Ra$_{3}$OsO$_{7}$ [P4/mbm, no. 127] by r2SCAN → mean electron effective mass 1.80 electron masses